When cubic CoMn (space group #221) (+2.4% biaxial strain in the (110) plane) is calculated with hybrid DFT (HSE06) (remark: doubtful; without LO-TO splitting), the highest Γ-point phonon frequency is 270 cm-1. We ran DFT-PBEsol on orthorhombic BiCuO$_{4}$ (space group #65) (-0.5% biaxial strain in the (001) plane) and found that its DOS within ~0.2 eV of E$_{F}$ is 0.385 states/eV per atom, its strain energy is 0.413 meV/atom and its average in-plane normal stress (+ tensile, − compressive) is -1.164 GPa. When orthorhombic Ca$_{2}$CdS$_{3}$ (space group #71) is calculated with DFT-PBEsol, the average volume per atom is 23 Å³ per atom. When orthorhombic Al$_{3}$AsPSb (space group #21) (-3% uniaxial strain along [010]) is calculated with DFT (r2SCAN), the strain energy is 4.902 meV/atom and the uniaxial normal stress (compression negative) is -2.092 GPa. Experiment gives O4PbW (I41/a) a formation enthalpy of -1121 kJ/mol (298 K). We ran MS-B86bl on scheelite-type O$_{4}$PbW (started as I41/a) and found that its heat of formation is -1.7 eV atom⁻¹. When monoclinic P$_{2}$V (space group #12) is calculated with DFT (LDA) (remark: doubtful: it includes the strain energy of another functional's geometry), the heat of formation is -0.7 eV atom⁻¹. When AcCuF6 (space group C2/m) (at 2.5 GPa) is calculated with DFT (r2SCAN), the average volume per atom is 12 Å³ per atom. When orthorhombic C$_{6}$Si$_{5}$Sn (space group #25) is calculated with DFT (r2SCAN), the harmonic mean of the directional hole effective masses is 0.588 m₀. We ran DFT-PBEsol on monoclinic CoTe$_{5}$ (space group #10) (at 3 GPa) and found that its average volume per atom is 26 Å³ per atom. We ran rVV10 on BaSrCo2Ga2Sn4 (space group Amm2) (on the lattice of BaSrPt2Ga2Sn4) and found that its DOS within ~0.2 eV of E$_{F}$ is 0.706 states/eV per atom. When Rb3SbSe4 (space group I-43m) is calculated with PET-OMAD-S (machine-learned potential), the wavenumber of the lowest-lying optical phonon at the Brillouin zone centre (negative if imaginary) is 44.84 cm-1. We ran HISS on LaIn2HgSi (space group I4mm) and found that its DOS within ~0.2 eV of E$_{F}$ is 0.312 states/eV per atom.